Simulation summary

compound; case; method; remark; result
bare Al(111); "surface Al atom (bonded to 7 Al, and to F of the adsorbate; 0.3 Å above the adsorbate-free surface's top heavy atom) beside reacted WF6 (split into F5W (on Al) and F (on Al)), coverage 0.91 per nm²"; PBEsol ΔSCF on r²SCAN+rVV10 geometries; "its lab check passed, but had no case like this; other products may be lower"; "core-level Al 2p3/2 binding energy (from the Fermi level, calibrated to one measured line) 72.88 eV; core-level Al 2p3/2 binding-energy shift (relative to the substrate's own line) 0.24 eV"
clean α-Al2O3(0001) slab; "surface Al atom (bonded to H and 3 O; 0.3 Å above the adsorbate-free surface's top heavy atom) beside intact adsorbed trisilylamine, coverage = 0.73/nm2"; r²SCAN ΔSCF on r²SCAN+rVV10 geometries; "its lab check passed, but had no case like this; its calibration, in a metal, may not carry over; at best metastable, as a reacted form is lower"; core-level Al 2p3/2 binding energy (from the vacuum level of the adsorbate-free surface, calibrated to one measured line) 78.28 eV
bare RuAl(110) surface; "surface Al atom (bonded to 6 Ru and Al, and to O of the adsorbate; 0.1 Å above the adsorbate-free surface's top heavy atom) beside reacted NO (split into N (on Al and Ru) and O (on Al and Ru)), coverage = 1.00/nm2"; RPBE ΔSCF on r²SCAN+rVV10 geometries; "its lab check passed, but had no case like this; its calibration, in a metal, may not carry over; other products may be lower"; core-level Al 2p3/2 binding energy (from the Fermi level, calibrated to one measured line) 72.17 eV
bare NiAl(110) surface; "surface Al atom (bonded to 6 Ni and 4 Al, and to In of the adsorbate; 0.1 Å below the adsorbate-free surface's top heavy atom; one of 2 alike) beside reacted InMe3 (split into C2H6In (on Al and Ni) and CH3 (on Al and Ni)), coverage = 1.08/nm2"; PBEsol ΔSCF on r²SCAN+rVV10 geometries; "its lab check passed, but had no case like this; its calibration, in a metal, may not carry over; other products may be lower"; core-level Al 2p3/2 binding energy (from the Fermi level, calibrated to one measured line) 72.48 eV